{"compound": "HfV3S6", "space_group": "R-3", "method": "LDA", "remark": "doubtful: it includes the strain energy of another functional's geometry", "formation energy [eV/atom]": -1.1}
{"compound": "AgAuCu2Sn8", "space_group": "I4/mmm", "method": "r²SCAN", "formation energy [eV/atom]": 0.1}
{"compound": "Al7P4Sb3", "space_group": "R3", "method": "r²SCAN", "formation energy [eV/atom]": -0.5}
{"compound": "RbCdPO4", "space_group": "I-4", "method": "MACE-MPA-0+D3(BJ) (machine-learned potential)", "formation energy [eV/atom]": -2.1}
{"compound": "Ca4SeTe3", "space_group": "Cmmm", "method": "PET-OMat-S (machine-learned potential)", "formation energy [eV/atom]": -1.7}
{"compound": "YScN2", "space_group": "Cmmm", "method": "SCAN", "remark": "doubtful: it includes the strain energy of another functional's geometry", "formation energy [eV/atom]": -2.1}
{"compound": "ZnPbAs2", "space_group": "I-42d", "method": "PET-OMat-S (machine-learned potential)", "formation energy [eV/atom]": 0.0}
{"compound": "SnGe3Pb8", "space_group": "P3m1", "method": "rSCAN", "remark": "doubtful: it includes the strain energy of another functional's geometry", "formation energy [eV/atom]": 0.2}
{"compound": "Sc5Ga3N8", "space_group": "Immm", "method": "PBEsol", "formation energy [eV/atom]": -1.3}
{"compound": "Na3LuI6", "space_group": "R3", "method": "WC", "formation energy [eV/atom]": -1.5}
{"compound": "Hg4ZnSe2Te3", "space_group": "Imm2", "method": "LDA", "formation energy [eV/atom]": -0.2}
{"compound": "MgScHf", "space_group": "P3m1", "method": "revTPSS", "formation energy [eV/atom]": 0.0}